Simulation summary

Task: estimate the r2SCAN+U result for Np2AcF11 (Ibam).
Answer: magnetic moment per atom 0.00 μB per atom